Calculated properties

B3LYP run on Al2NP (space group No. 156), ε_biax = -1% in the (0001) plane finished: calculated smallest direct gap = 0.853 eV
DFT (PBEsol) run on MgTiO3 (space group No. 12) (remark: doubtful) finished: mean electron mass = 1.57 m_e
r²SCAN+D3(BJ) run on NbMoS3Se (space group No. 156), at p = 1.5 GPa finished: density of states within about 0.4 eV of the Fermi level = 0.346 states/eV per atom
DFT (PBE) run on HfSTe, nanosheet, ε_biax = +2.4% in plane finished: electron affinity = 4.57 eV
DFT (PBE) run on Lu3Mn2CoSn6 (space group No. 65) finished: energy of formation = -0.32 eV/atom
DFT (PBE) run on Ruddlesden-Popper Sr2SnO4 (space group I4/mmm), -1.5% biaxial strain in the (001) plane finished: strain normal to the (001) plane = 0.998 %
DFT (PBEsol) run on SnSi5 (space group Imm2), at 2 GPa finished: calculated smallest direct gap = 0.438 eV
DFT (PBEsol) run on Fe2Mn3Ni3 (space group No. 47) (remark: doubtful) finished: density of states within about 0.2 eV of the Fermi level = 1.054 states/eV per atom, spin polarisation near the Fermi level = 25.90 %, largest spin moment on one atom = 2.131 μB